## the gas-phase ligand exchange ZrF4 + Si2H6 → ZrHF3 + SiH3SiH2F
transition-state theory with Eckart tunneling on ωB97M-V//ωB97X-D3(BJ) results
remark: not checked against measurements
log₁₀ of the rate coefficient in cm³ molecule⁻¹ s⁻¹ at 100 °C in the high-pressure limit: -27.2
log₁₀ of the rate coefficient in cm³ molecule⁻¹ s⁻¹ at 200 °C in the high-pressure limit: -24.4
log₁₀ of the rate coefficient in cm³ molecule⁻¹ s⁻¹ at 300 °C in the high-pressure limit: -22.6
log₁₀ of the rate coefficient in cm³ molecule⁻¹ s⁻¹ at 400 °C in the high-pressure limit: -21.3

## the gas-phase dissociative ionization e⁻ + TaF4(OH) → TaF3(OH) + F⁺ + 2 e⁻
PBE0-D3(BJ)//ωB97X-D3(BJ) results
remark: not checked against measurements
0 K thermochemical threshold energy: 23.33 eV

## TiN (Fm-3m, no. 225), step edge parallel to [010] between (100) terraces, non-reconstructed (501) vicinal slab, 1 ML step height, 10.5 Å terrace width
RPBE on rescaled PBEsol geometries results
remark: the same calculation in r2SCAN+rVV10 missed its lab check
ledge formation energy per edge repeat unit: 819 meV
step energy per unit length: 191.4 meV/Å

## the fourth transition state in the aqueous oxidation of the Ge-Ge bond of GeF3-GeH3 (a cluster model of germanium) by H2O2, 3 further explicit waters, etchant at 1 mol/L, multistep oxidation; at this point: Ge-O forms, O-O breaks and H transfer
ωB97M-V/SMD//B3LYP-D4 results
net atomic charge of the germanium centre from intrinsic atomic orbitals: 1.07 e
IAO atomic charge on the departing Ge atom: 0.84 e
Wiberg bond index of the forming Ge–O bond: 0.33

## bare Cu2O(111) surface, ordered monolayer of the sulfonic acid C10H5F17O3S (R-SO3H → RSO3* + H*, R = 1H,1H,2H,2H-perfluorodecyl, H* on a surface anion), molecules packed at 3.23 per nm², 1 to a cell
rev-vdW-DF2 results
remark: this kind of calculation missed its lab check; such tilts were far too large; a non-stoichiometric surface may be more stable; includes a rearrangement of the surface
polar angle of the tail axis measured from the substrate normal: 39 deg

## amorphous SiO2 with 4.1×10¹⁴ OH/cm², reaction O-H* + SiMe3(NEt2) → O-SiMe3* + HNEt2 (SiMe3(NEt2) = (diethylamino)trimethylsilane), supercell area of 1.45 nm²
HSE06-D3(BJ)//r²SCAN+rVV10 results
remark: r2SCAN+rVV10 missed its lab check on barriers; one patch of a glass that a learned potential made; the reference surface relaxed to a lower form; the slab has a lower form
apparent activation energy relative to the separated reactants: -0.68 eV
maximum activation energy from any minimum along the reaction path: 0.63 eV

## amorphous In2O3, nearest metal to an H on metal at an O vacancy holding one H (charge +1)
HSE06 ΔSCF on r²SCAN geometries results
remark: not checked against measurements; a learned potential made the glass; without the cell's charged background, about 0.2 eV higher per unit of positive charge; some sites include a lasting rearrangement of the glass
In 3d XPS binding-energy shift from the element's average in the defect-free film (mean over 12 In-occupied sites): 0.23 eV
min. ΔBE(In 3d) (12 In sites, vs. mean In BE of the defect-free film): -0.18 eV
In 3d core-level binding energy shift relative to the In average in the defect-free film (maximum over 12 sites where the atom is In): 0.59 eV
ΔE_B(In 3d) averaged over the 5 sites with a first coordination shell of 4 O and 1 H, measured from the mean In value in the film without defects: 0.31 eV
ΔE_B(In 3d) averaged over the 7 sites with a first coordination shell of 5 O and 1 H, measured from the mean In value in the film without defects: 0.17 eV

## α-SnO, H_i-Y_Sn pair, charge 0, C4v symmetry, local vibrational mode: the 2nd highest of 2, a bend or wag of H across its bond to Y, 2-fold degenerate
r2SCAN meta-GGA results
fractional contribution of the defect's hydrogen atom to the kinetic energy of the mode: 0.72

## reaction dmpd* + O* → CH3C(CH2)CC(CH2)CH3* + OH* on Ru(10-11), dmpd: 2,4-dimethylpentadienyl
harmonic transition-state theory on RPBE//rev-vdW-DF2 results
log10 of the forward rate constant in s⁻¹ at 200 °C, per site at unit coverages: -0.7
log10 of the forward rate constant in s⁻¹ at 300 °C, per site at unit coverages: 1.8
log10 of the forward rate constant in s⁻¹ at 400 °C, per site at unit coverages: 3.5
common logarithm of the rate constant of the back reaction in s⁻¹ per site, at 300 °C and unit coverages: 2.5

## vacuum-separated Hf0.5Zr0.5O2 (011) slab containing 8 cation layers and constructed from the monoclinic structure (space group P21/c), ordering: alternating Hf/Zr planes, biaxial strain: +3%, adsorbates: none
r²SCAN+rVV10 results
remark: not checked against measurements
out-of-plane distance between metal-ion layers 7 and 8, numbered from the termination with the higher vacuum level: 1.139 Å

## L12 Al3Sc (Pm-3m), r2SCAN structure
PBEsol + Boltzmann transport with a constant mean free path results
remark: the same calculation in r2SCAN missed its lab check
ordinary Hall effect (OHE) coefficient at 295 K (weak field, negative for electrons): -0.318 ×10⁻¹⁰ m³/C

## beta-Ga2O3, O_i, charge 0, at a 3-fold site of O, C1 symmetry, local vibrational mode: the only one, mainly a stretch of O-O
r2SCAN meta-GGA results
remark: its lab check passed, but had no case like this
harmonic frequency ω: 1013 cm-1
harmonic frequency ω with the defect oxygen atom labeled as ¹⁸O instead of ¹⁶O: 983 cm-1
harmonic wavenumber ν̃ with oxygen-18 substituted for one oxygen-16 atom at a distance of 1.45 Å from the defect's oxygen: 986 cm-1